Computed values

According to DFT (r2SCAN), monoclinic ordered AgBSe₀.₅S₁.₅ in C2 (temp. 300 K) has a 50% thermal conductivity accumulation frequency at 100 nm grain size of 57 cm-1 and a 90% thermal conductivity accumulation frequency at 100 nm grain size of 309 cm-1.